Calculations on a (010) slab of Ge6TeSe5 [Cm] (11.9 Å thick film) with PBE0@PBE yield a CBM depth below vacuum of 3.67 eV.

Calculations on Al3GaTeSe3 [Cm] with r²SCAN+D3(BJ) yield a hole effective mass (harmonic mean over directions) of 0.368 m₀.

Calculations on Pb incorporated on the Ge sublattice in Be2Ge2PAs3 [C2] (1 of 8 replaced) with HSE06 hybrid DFT yield a calculated maximum bandgap in the neighbourhood of the Fermi energy of 1.098 eV and a calculated energy gap between occupied and unoccupied states of 1.098 eV.

Calculations on HfTa2WC4 [P2/m] with DFT (PBEsol) (remark: doubtful: the cell and its end members may not have kept one structure) yield an excess enthalpy over a mechanical mixture of R-3m Ta3WC4 and R-3m Hf3WC4 of -21.77 meV atom⁻¹.